First-principles data

Formula; Symmetry; experiment; Theory; Theoretical bandgap energy [eV]
Li2BeTeBr2; R3m; -; DFT-HSE06; 3.37
orthorhombic SrLuCuS₃; Cmcm; -; HSEsol; 2.15
monoclinic AgCdInI₆; C2; -; DFT-PBE; 1.92
tetragonal trisodium niobate; I4̄2m; -; DFT-r2SCAN; 4.57
NaLuO2; I41/amd; -; r2SCAN+rVV10; 4.58
monoclinic Rb₂CuBeCl₆; P2₁/m; -; r2SCAN+rVV10; 1.22
rhombohedral silver(I) iodate; R3c; AgIO3 (Pca21): band gap = 3.4 eV (approximate value); DFT-HSE06; 3.89
orthorhombic Sb₆O₁₃; Imm2; -; r2SCANh; 3.31